Computed values

Q: What does r²SCAN+rVV10 on rescaled rev-vdW-DF2 geometries give for fluorine replacing one host atom in the outermost plane of the iridium (111) surface (F relaxes off the site) (remark: the same calculation in rev-vdW-DF2 missed its lab check on pure metals)?
A: The substitution energy of F for Ir (F referenced to gas-phase HF minus ½ H2, Ir to solid Ir) is 1.62 eV and the ΔE_seg (this site minus the equivalent site at 4.4 Å depth) is -3.01 eV.

Q: What does BEEF-vdW on rescaled rev-vdW-DF2 geometries give for As in place of one Mo atom 1.4 Å below the Mo(100) surface (remark: the same calculation in rev-vdW-DF2 missed its lab check on pure metals)?
A: The substitutional incorporation energy (As source: gaseous AsH3 minus 3/2 H2, Mo sink: crystalline Mo) is -0.11 eV and the ΔE_seg (this site minus the equivalent site at 4.6 Å depth) is -0.19 eV.

Task: estimate the r²SCAN+rVV10 on rescaled rev-vdW-DF2 geometries result for the As_Mo defect 1.5 Å beneath the Si-terminated (110) surface of Mo3Si (As relaxes off the site) (remark: the same calculation in rev-vdW-DF2 missed its lab check on pure metals).
Answer: substitutional incorporation energy (As source: gaseous AsH3 minus 3/2 H2, Mo sink: crystalline Mo) -0.01 eV and ΔE_seg (this site minus the equivalent site at 4.1 Å depth) -1.33 eV

Task: estimate the rev-vdW-DF2 result for the N_Ta defect 1.2 Å beneath the Si-terminated (10-12) surface of TaSi2 (N relaxes off the site) (remark: this method missed its lab check on pure metals).
Answer: substitutional incorporation energy (N source: gaseous NH3 minus 3/2 H2, Ta sink: crystalline Ta) 3.09 eV and ΔE_seg (this site minus the equivalent site at 4.2 Å depth) -1.68 eV

Task: estimate the r²SCAN+rVV10 on rescaled rev-vdW-DF2 geometries result for Pt in place of one Ti atom 4.7 Å below the Si-terminated C54-TiSi2(111) surface (axes a < b < c) (remark: the same calculation in rev-vdW-DF2 missed its lab check on pure metals; the clean surface is partly reconstructed).
Answer: substitution energy E_sub (Pt on the Ti site, elemental solid reference states) 1.55 eV

Q: What does rev-vdW-DF2 give for Ag occupying a single Ru vacancy in CsCl-type RuSi, 2.2 Å below the mixed Ru–Si termination of the (110) surface (remark: this method missed its lab check on pure metals)?
A: The substitution energy E_sub (Ag on the Ru site, elemental solid reference states) is 2.36 eV.

Task: estimate the RPBE on rescaled rev-vdW-DF2 geometries result for one C-for-Sc substitution 2.6 Å deep in ScSi(010) with Sc termination (axes c < a < b, C relaxes off the site) (remark: the same calculation in rev-vdW-DF2 missed its lab check on pure metals; run without spin, though it may be magnetic; metastable, as the impurity lies lower away from the site).
Answer: ΔE_sub for C replacing Sc, with μ(C) = E(CH4, gas) − 2 E(H2, gas) and μ(Sc) = E(solid Sc) per atom 5.86 eV

Task: estimate the RPBE on rescaled rev-vdW-DF2 geometries result for Ga-doped Pd(111) (one substitutional dopant, site 2.3 Å below the surface) (remark: the same calculation in rev-vdW-DF2 missed its lab check on pure metals).
Answer: substitutional incorporation energy (Ga source: gaseous GaH3 minus 3/2 H2, Pd sink: crystalline Pd) -3.31 eV and ΔE_seg (this site minus the equivalent site at 4.5 Å depth) -0.09 eV

Task: estimate the RPBE on rescaled rev-vdW-DF2 geometries result for one gallium atom incorporated on the molybdenum sublattice of tetragonal MoSi2 at 5.0 Å below the silicon-terminated (112) face (remark: the same calculation in rev-vdW-DF2 missed its lab check on pure metals).
Answer: substitutional incorporation energy (Ga source: gaseous GaH3 minus 3/2 H2, Mo sink: crystalline Mo) 2.49 eV

Q: What does RPBE on rescaled rev-vdW-DF2 geometries give for Cl-doped Cu(111) (one substitutional dopant, site 2.1 Å below the surface) (remark: the same calculation in rev-vdW-DF2 missed its lab check on pure metals)?
A: The substitution energy of Cl for Cu (Cl referenced to gas-phase HCl minus ½ H2, Cu to solid Cu) is 2.51 eV and the ΔE_seg (this site minus the equivalent site at 4.1 Å depth) is -0.15 eV.

Q: What does rev-vdW-DF2 give for the CoSi2(110) slab with one Mo atom substituted at the Si site 1.9 Å below its Co/Si-terminated surface (remark: this method missed its lab check on pure metals)?
A: The substitution energy E_sub (Mo on the Si site, elemental solid reference states) is 0.62 eV and the ΔE_seg (this site minus the equivalent site at 3.8 Å depth) is -0.12 eV.

Task: estimate the BEEF-vdW on rescaled rev-vdW-DF2 geometries result for fluorine replacing one host atom in the outermost plane of the rhodium (111) surface (F relaxes off the site) (remark: the same calculation in rev-vdW-DF2 missed its lab check on pure metals).
Answer: substitution energy of F for Rh (F referenced to gas-phase HF minus ½ H2, Rh to solid Rh) 1.01 eV and ΔE_seg (this site minus the equivalent site at 4.3 Å depth) -2.66 eV

Task: estimate the RPBE on rescaled rev-vdW-DF2 geometries result for the NiAl(110) slab with one Sb atom substituted at the Ni site 4.2 Å below its Al/Ni-terminated surface (remark: the same calculation in rev-vdW-DF2 missed its lab check on pure metals).
Answer: reaction energy for substituting Sb for Ni, consuming SbH3(g) and releasing 3/2 H2(g) and ferromagnetic Ni(s) 2.95 eV

Q: What does rev-vdW-DF2 give for C-doped Ru(0001) (one substitutional dopant, site 4.2 Å below the surface) (C relaxes off the site) (remark: this method missed its lab check on pure metals)?
A: The ΔE_sub for C replacing Ru, with μ(C) = E(CH4, gas) − 2 E(H2, gas) and μ(Ru) = E(solid Ru) per atom is 4.52 eV.

Q: What does r²SCAN+rVV10 on rescaled rev-vdW-DF2 geometries give for Pt in place of one Co atom 0.1 Å below the Co/Si-terminated CoSi(100) surface (remark: the same calculation in rev-vdW-DF2 missed its lab check on pure metals; the slab may have a lower magnetic state; the clean slab may be magnetic)?
A: The formation energy of substitutional Pt on the Co site, referenced to solid Pt and ferromagnetic solid Co is -0.95 eV.

Q: What does rev-vdW-DF2 give for N in place of one Si atom 0.4 Å below the Si-terminated NbSi2(10-12) surface (N relaxes off the site) (remark: this method missed its lab check on pure metals)?
A: The substitutional incorporation energy (N source: gaseous NH3 minus 3/2 H2, Si sink: crystalline Si) is 1.04 eV and the ΔE_seg (this site minus the equivalent site at 4.1 Å depth) is -1.95 eV.

Q: What does RPBE on rescaled rev-vdW-DF2 geometries give for the NiSi(111) slab with one N atom substituted at the Si site 2.5 Å below its Ni/Si-terminated surface (axes b < a < c) (remark: the same calculation in rev-vdW-DF2 missed its lab check on pure metals; metastable, as the impurity lies lower away from the site)?
A: The substitutional incorporation energy (N source: gaseous NH3 minus 3/2 H2, Si sink: crystalline Si) is 4.03 eV and the ΔE_seg (this site minus the equivalent site at 4.9 Å depth) is -0.07 eV.

Q: What does RPBE on rescaled rev-vdW-DF2 geometries give for I in place of one Al atom 4.3 Å below the Al/Rh-terminated RhAl(110) surface (remark: the same calculation in rev-vdW-DF2 missed its lab check on pure metals)?
A: The substitution energy of I for Al (I referenced to gas-phase HI minus ½ H2, Al to solid Al) is 6.53 eV.

Task: estimate the BEEF-vdW on rescaled rev-vdW-DF2 geometries result for Si filling a single Ni vacancy 3.8 Å beneath the δ-Ni2Si(100) surface with Ni termination (axes b < a < c, Si relaxes off the site) (remark: the same calculation in rev-vdW-DF2 missed its lab check on pure metals; the clean slab may be magnetic; run without spin, though it may be magnetic; a host atom moved far off its site).
Answer: formation energy of substitutional Si on the Ni site, referenced to solid Si and ferromagnetic solid Ni 0.80 eV

Task: estimate the r²SCAN+rVV10 on rescaled rev-vdW-DF2 geometries result for the Ti5Si3(0001) slab with one W atom substituted at the Ti site 1.1 Å below its Si/Ti-terminated surface (remark: the same calculation in rev-vdW-DF2 missed its lab check on pure metals; the slab may have a lower magnetic state).
Answer: substitution energy E_sub (W on the Ti site, elemental solid reference states) 0.67 eV

Q: What does RPBE on rescaled rev-vdW-DF2 geometries give for the CoAl(110) slab with one Sn atom substituted at the Co site 2.1 Å below its Al/Co-terminated surface (remark: the same calculation in rev-vdW-DF2 missed its lab check on pure metals; metastable, as a structure with a displaced host atom lies over 1 eV lower)?
A: The substitution energy (Sn taken from solid α-Sn, Co returned to ferromagnetic solid Co) is 2.76 eV and the ΔE_seg (this site minus the equivalent site at 4.1 Å depth) is -1.13 eV.

Q: What does rev-vdW-DF2 give for the Si_Ti defect 1.3 Å beneath the Al-terminated (110) surface of Al3Ti (Si relaxes off the site) (remark: this method missed its lab check on pure metals)?
A: The substitution energy E_sub (Si on the Ti site, elemental solid reference states) is 2.22 eV and the ΔE_seg (this site minus the equivalent site at 4.0 Å depth) is 0.23 eV.

Q: What does rev-vdW-DF2 give for Nb in place of one Si atom in the top plane of the Si-terminated NiSi2(111) surface (Nb relaxes off the site) (remark: this method missed its lab check on pure metals)?
A: The substitution energy E_sub (Nb on the Si site, elemental solid reference states) is 0.50 eV and the ΔE_seg (this site minus the equivalent site at 4.6 Å depth) is -0.14 eV.

Task: estimate the r²SCAN+rVV10 on rescaled rev-vdW-DF2 geometries result for Ru in place of one Si atom 5.3 Å below the Si-terminated ZrSi2(021) surface (axes c < a < b, Ru relaxes off the site) (remark: the same calculation in rev-vdW-DF2 missed its lab check on pure metals).
Answer: substitution energy E_sub (Ru on the Si site, elemental solid reference states) 0.96 eV

Q: What does rev-vdW-DF2 give for Sb in place of one Ta atom 4.0 Å below the Al-terminated Al3Ta(110) surface (Sb relaxes off the site) (remark: this method missed its lab check on pure metals)?
A: The substitutional incorporation energy (Sb source: gaseous SbH3 minus 3/2 H2, Ta sink: crystalline Ta) is 1.39 eV.

Q: What does r²SCAN+rVV10 on rescaled rev-vdW-DF2 geometries give for the IrAl(110) slab with one As atom substituted at the Ir site 4.4 Å below its Al/Ir-terminated surface (remark: the same calculation in rev-vdW-DF2 missed its lab check on pure metals)?
A: The substitutional incorporation energy (As source: gaseous AsH3 minus 3/2 H2, Ir sink: crystalline Ir) is 3.38 eV.

Task: estimate the RPBE on rescaled rev-vdW-DF2 geometries result for W_Si in RhSi(011) (MnP type, Si termination, depth 4.2 Å) (axes b < a < c) (remark: the same calculation in rev-vdW-DF2 missed its lab check on pure metals; a whole plane shifted sideways, so it may depend on the slab's size).
Answer: substitution energy E_sub (W on the Si site, elemental solid reference states) 3.30 eV

Task: estimate the rev-vdW-DF2 result for the Si-terminated IrSi(011) slab with one Ti atom substituted for Si in its uppermost atomic plane (axes b < a < c) (remark: this method missed its lab check on pure metals).
Answer: substitution energy E_sub (Ti on the Si site, elemental solid reference states) 0.23 eV

Q: What does RPBE on rescaled rev-vdW-DF2 geometries give for substitutional Cl on the Ta site 3.3 Å below the N-terminated ε-TaN(10-11) surface (remark: the same calculation in rev-vdW-DF2 missed its lab check on pure metals)?
A: The substitution energy of Cl for Ta (Cl referenced to gas-phase HCl minus ½ H2, Ta to solid Ta) is 6.58 eV.